Computed values

Crystal & Case & Theory & Remark & Result \\
\hline
barium- and tungsten-codoped Hf₀.₅Zr₀.₅O₂, space group Pbcn (No. 60), cation-site fractions 6.25% Ba and 6.25% W & stress-free, one quasi-random Hf14Zr14Ba2W2O64 cell & r2SCAN+rVV10 & - & effective coordination number of tungsten 5.7; mean bond distance of W to its bonded neighbours 1.928 Å; effective coordination number of oxygen 2.7; mean bond distance of O to its bonded neighbours 2.078 Å \\
rutile TiO₂ supercell (16 formula units) with 1 W substituting for Ti and 2 N for O & lowest arrangement found, stress-free, space group Fmm2 & r2SCAN+rVV10 & not checked against measurements & W effective coordination number 5; maximum atomic displacement of W relative to its ideal position 0.21 Å; maximum atomic displacement of O relative to its ideal position 0.03 Å; maximum atomic displacement of N relative to its ideal position 0.03 Å \\